Relaxed structures from a DFT study of these cases:
- solid Os(C9H12)(acac)2 (C9H12 has SMILES C1=CC2CC=CC(C1)C2); molecular crystal, hypothetical packing copied from the Ru analogue
- gaseous Os(C9H12)(acac)2 (C9H12 has SMILES C1=CC2CC=CC(C1)C2); hypothetical packing copied from the Ru analogue

They can include metastable forms, forms that only their symmetry keeps from distorting, and reference structures, such as a clean host or a free molecule. Many lattices were held, and may come from another functional.

The crystal (OsC19H26O4), relaxed in rev-vdW-DF2 with the lattice free:
{"group": "P-1", "cell": {"a": 7.73, "b": 10.061, "c": 12.151, "alpha": 84.56, "beta": 76.79, "gamma": 71.03}, "sites": [["C", "2i", 0.0106, 0.2475, 0.4448], ["C", "2i", 0.0278, 0.4996, 0.8219], ["C", "2i", 0.0688, 0.6203, 0.8644], ["C", "2i", 0.0816, 0, 0.8234], ["C", "2i", 0.0846, 0.8721, 0.142], ["C", "2i", 0.105, 0.8117, 0.4745], ["C", "2i", 0.1769, 0.2713, 0.4745], ["C", "2i", 0.2175, 0.4029, 0.7608], ["C", "2i", 0.246, 0.6008, 0.8906], ["C", "2i", 0.2537, 0.9903, 0.8493], ["C", "2i", 0.2645, 0.84, 0.4899], ["C", "2i", 0.313, 0.4912, 0.672], ["C", "2i", 0.333, 0.3426, 0.8516], ["C", "2i", 0.3681, 0.9118, 0.3963], ["C", "2i", 0.4025, 0.4583, 0.881], ["C", "2i", 0.4083, 0.1175, 0.1397], ["C", "2i", 0.4199, 0.8781, 0.824], ["C", "2i", 0.437, 0.5302, 0.2166], ["C", "2i", 0.4766, 0.5214, 0.6813], ["H", "2i", 0.0387, 0.5571, 0.1072], ["H", "2i", 0.0438, 0.7766, 0.145], ["H", "2i", 0.0514, 0.2942, 0.0944], ["H", "2i", 0.0619, 0.846, 0.3942], ["H", "2i", 0.0697, 0.4603, 0.2357], ["H", "2i", 0.1395, 0.3834, 0.4946], ["H", "2i", 0.1554, 0.888, 0.054], ["H", "2i", 0.1854, 0.8576, 0.1963], ["H", "2i", 0.1982, 0.3179, 0.7183], ["H", "2i", 0.2173, 0.2076, 0.5486], ["H", "2i", 0.2436, 0.3091, 0.9263], ["H", "2i", 0.2547, 0.6737, 0.9492], ["H", "2i", 0.2588, 0.0795, 0.8916], ["H", "2i", 0.2783, 0.9701, 0.338], ["H", "2i", 0.2818, 0.1598, 0.2054], ["H", "2i", 0.285, 0.4941, 0.5871], ["H", "2i", 0.2972, 0.2495, 0.4025], ["H", "2i", 0.3265, 0.6329, 0.2327], ["H", "2i", 0.371, 0.4555, 0.1978], ["H", "2i", 0.3916, 0.1864, 0.0639], ["H", "2i", 0.4192, 0.011, 0.1181], ["H", "2i", 0.422, 0.9837, 0.431], ["H", "2i", 0.4313, 0.4572, 0.3967], ["H", "2i", 0.4504, 0.4324, 0.9617], ["H", "2i", 0.4543, 0.2496, 0.8222], ["H", "2i", 0.4899, 0.8319, 0.3482], ["O", "2i", 0.0093, 0.7115, 0.657], ["O", "2i", 0.0505, 0.9054, 0.774], ["O", "2i", 0.3335, 0.8079, 0.5791], ["O", "2i", 0.4444, 0.7636, 0.7743], ["Os", "2i", 0.2353, 0.7066, 0.7263]]}

A free molecule (19 C, 26 H, 4 O and 1 Os atoms), relaxed in rev-vdW-DF2:
50
pbc="F F F"
H -1.686 -3.855 1.25
H -0.685 2.815 3.298
H -2.678 -3.229 -1.99
H -3.806 -2.336 -0.956
H -3.235 -3.957 -0.448
H 0.116 -2.403 3.811
H 1.312 -3.301 2.863
H -0.316 -4.002 3.124
H -2.994 2.549 3.226
H -3.502 0.917 2.684
H -3.623 2.287 1.569
H 1.547 3.216 3.686
H 2.564 3.178 2.209
H 2.575 1.796 3.316
H 1.36 1.376 -4.231
H 2.778 0.44 -3.706
H -0.805 0.696 -4.038
H -1.338 -0.644 -2.995
H 3.78 0.61 -1.668
H 3.031 1.387 -0.253
H 2.291 2.604 -2.319
H 0.944 -1.185 -3.888
H -1.64 1.521 -1.674
H 2.558 -1.118 -0.089
H 0.376 2.658 -0.84
H 0.919 -2.09 -1.643
O -1.405 -1.265 -0.837
O 0.379 -1.259 1.454
O -1.595 0.725 0.878
O 1.259 1.202 1.116
C -1.248 -2.918 0.91
C -0.507 2.148 2.455
C -1.786 -2.347 -0.25
C -0.222 -2.364 1.697
C -1.631 1.551 1.858
C 0.827 1.926 2.09
C -2.944 -3.021 -0.942
C 0.238 -3.072 2.945
C -3.013 1.855 2.377
C 1.933 2.577 2.882
C 1.773 0.778 -3.4
C -0.589 0.155 -3.097
C 2.814 0.821 -1.171
C 1.884 1.601 -2.11
C 0.839 -0.406 -3.113
C -0.662 1.081 -1.903
C 2.083 -0.457 -0.823
C 0.507 1.743 -1.431
C 1.142 -1.02 -1.732
Os 0.08 0.035 -0.154

A free molecule (19 C, 26 H, 4 O and 1 Os atoms), relaxed in rev-vdW-DF2:
50
pbc="F F F"
H 2.386 -1.79 -3.208
H -4.157 -1.061 -0.884
H 3.221 0.209 -3.98
H 3.507 1.424 -2.692
H 2.084 1.573 -3.736
H 1.655 -3.946 -2.732
H 0.002 -4.002 -2.04
H 1.403 -4.228 -0.981
H -2.5 -0.019 -3.732
H -3.12 1.463 -2.988
H -4.121 -0.023 -2.965
H -2.983 -3.021 1.658
H -4.483 -2.242 1.062
H -3.601 -1.576 2.474
H 1.206 3.204 3.166
H 1.857 1.728 3.913
H 1.467 3.794 0.983
H 1.997 2.674 -0.295
H 0.737 -0.244 4.112
H -0.738 -0.648 3.203
H -0.748 1.814 3.693
H 3.146 2.046 1.846
H -0.556 2.72 -0.331
H 1.241 -1.617 1.913
H -1.76 1.607 1.504
H 2.724 -0.056 0.722
O 1.376 0.779 -1.331
O 0.334 -1.83 -0.593
O -1.226 0.394 -1.467
O -1.476 -0.94 1.101
C 1.832 -1.34 -2.384
C -3.139 -0.763 -0.635
C 1.923 0.05 -2.242
C 1.062 -2.199 -1.581
C -2.435 -0.011 -1.591
C -2.634 -1.195 0.598
C 2.738 0.847 -3.229
C 1.04 -3.679 -1.864
C -3.098 0.366 -2.891
C -3.491 -2.058 1.491
C 1.313 2.114 3.034
C 1.449 2.736 0.657
C 0.202 -0.079 3.157
C -0.051 1.418 2.935
C 2.07 1.831 1.729
C 0.03 2.246 0.465
C 1.026 -0.544 1.977
C -0.664 1.61 1.533
C 1.889 0.362 1.298
Os 0.063 0.102 0.146
